First-principles data

| compound | space group | case | method | result |
|---|---|---|---|---|
| Cu2Ni4Fe | C2/m | - | PET-OMat-S (machine-learned potential) | Hill-averaged shear modulus GH 76.51 GPa; modulus of elasticity (Hill average) 199.6 GPa; νH 0.304; polycrystalline longitudinal elastic wave velocity vl 5.531 km s⁻¹; transverse elastic wave velocity in the polycrystal 2.934 km s⁻¹; Debye temperature derived from elastic moduli 437.0 K |
| Rb2ZnSnTe4 | I-42m | on the lattice of Rb2CdSnTe4 | PET-OMAD-S+D3(BJ) (machine-learned potential) | Hill-averaged shear modulus GH 13.84 GPa; modulus of elasticity (Hill average) 34.10 GPa; C11 37.91 GPa; C12 13.17 GPa; C13 9.81 GPa; C33 50.20 GPa |
| FeNiSb2O8 | Cmmm | - | SevenNet-0 (machine-learned potential) | Hill-averaged shear modulus GH 58.47 GPa; modulus of elasticity (Hill average) 152.6 GPa; νH 0.305; polycrystalline longitudinal elastic wave velocity vl 5.974 km s⁻¹; transverse elastic wave velocity in the polycrystal 3.164 km s⁻¹; Debye temperature derived from elastic moduli 466.2 K |
| PdFe | Pmma | - | MACE-MPA-0 (machine-learned potential) | Hill-averaged shear modulus GH 47.61 GPa; modulus of elasticity (Hill average) 130.1 GPa; νH 0.366; polycrystalline longitudinal elastic wave velocity vl 4.840 km s⁻¹; transverse elastic wave velocity in the polycrystal 2.224 km s⁻¹; Debye temperature derived from elastic moduli 309.6 K |
| GaAlHf6N | F-43m | - | PET-OMat-S (machine-learned potential) | Hill-averaged shear modulus GH 49.20 GPa; modulus of elasticity (Hill average) 131.3 GPa; C11 171.4 GPa; C12 112.2 GPa; C44 69.15 GPa; νH 0.334 |
| Al3Zr2Hf2 | P6/mmm | - | MACE-MPA-0 (machine-learned potential) | Hill-averaged shear modulus GH 51.42 GPa; modulus of elasticity (Hill average) 133.5 GPa; C11 196.6 GPa; C12 69.45 GPa; C13 71.08 GPa; C33 175.9 GPa |
| Fe3Mn | Pmma | - | MEAM (force field) | Hill-averaged shear modulus GH 78.16 GPa; modulus of elasticity (Hill average) 201.2 GPa; maximum phonon frequency at Γ (simulation cell) 281.0 cm⁻¹; relative energy E_rel (reference: Fm-3m ordering) 0.507 meV/atom; νH 0.287; polycrystalline longitudinal elastic wave velocity vl 5.788 km s⁻¹ |
| Ba4AsCl5 | Immm | - | DFT-PBEsol | Hill-averaged shear modulus GH 12.71 GPa; modulus of elasticity (Hill average) 33.04 GPa; νH 0.300; polycrystalline longitudinal elastic wave velocity vl 3.422 km s⁻¹; transverse elastic wave velocity in the polycrystal 1.829 km s⁻¹ |
| Sr2Ir | C2/m | - | PET-OMAD-S (machine-learned potential) | Hill-averaged shear modulus GH 15.27 GPa; modulus of elasticity (Hill average) 39.29 GPa; energy relative to the Fm-3m phase -69.44 meV/atom; νH 0.286; polycrystalline longitudinal elastic wave velocity vl 2.761 km s⁻¹; transverse elastic wave velocity in the polycrystal 1.511 km s⁻¹ |
| Ni2PdAl | P4/mmm | - | SevenNet-0 (machine-learned potential) | Hill-averaged shear modulus GH 57.66 GPa; modulus of elasticity (Hill average) 154.3 GPa; C11 202.4 GPa; C12 164.5 GPa; C13 125.7 GPa; C33 196.7 GPa |
| Cu6Ir | C2/m | - | MACE-MPA-0 (machine-learned potential) | Hill-averaged shear modulus GH 51.60 GPa; modulus of elasticity (Hill average) 139.2 GPa; νH 0.349; polycrystalline longitudinal elastic wave velocity vl 4.513 km s⁻¹; transverse elastic wave velocity in the polycrystal 2.172 km s⁻¹; Debye temperature derived from elastic moduli 313.8 K |
| CsBiSe2 | R-3m | - | PET-OMat-S (machine-learned potential) | Hill-averaged shear modulus GH 14.94 GPa; modulus of elasticity (Hill average) 38.51 GPa; C11 53.62 GPa; C12 14.20 GPa; C13 21.95 GPa; C33 50.27 GPa |
| BiCoNb3 | P21/m | - | PET-OMat-S (machine-learned potential) | Hill-averaged shear modulus GH 49.55 GPa; modulus of elasticity (Hill average) 131.3 GPa; νH 0.326; polycrystalline longitudinal elastic wave velocity vl 4.468 km s⁻¹; transverse elastic wave velocity in the polycrystal 2.273 km s⁻¹; Debye temperature derived from elastic moduli 284.6 K |
| Co2PtCuO4 | P2/m | - | SevenNet-l3i5 (machine-learned potential) | Hill-averaged shear modulus GH 36.02 GPa; modulus of elasticity (Hill average) 95.81 GPa; νH 0.330; polycrystalline longitudinal elastic wave velocity vl 4.101 km s⁻¹; transverse elastic wave velocity in the polycrystal 2.066 km s⁻¹; Debye temperature derived from elastic moduli 311.7 K |
| Cu4Ag2Ni | R3m | - | EAM (force field) | Hill-averaged shear modulus GH 29.63 GPa; modulus of elasticity (Hill average) 81.96 GPa; C11 153.4 GPa; C12 89.27 GPa; C13 89.63 GPa; C33 224.3 GPa |
| PbInPt | P4/nmm | - | PET-OMat-S (machine-learned potential) | Hill-averaged shear modulus GH 18.85 GPa; modulus of elasticity (Hill average) 51.94 GPa; C11 96.18 GPa; C12 63.05 GPa; C13 54.80 GPa; C33 101.1 GPa |